{"compound": "free-standing ZrO2 slab (parent phase: tetragonal P42/nmc, orientation: (100), cation layers: 7)", "system": "indexing cell: 3.6 × 3.6 × 5.2 Å, adsorbates: none", "method": "r²SCAN+rVV10", "remark": "not checked against measurements", "⟨M–O⟩ bond length of 3-coordinated surface O atoms [Å]": 2.16, "avg. Bader charge of surface O (CN = 3) [e]": -1.32}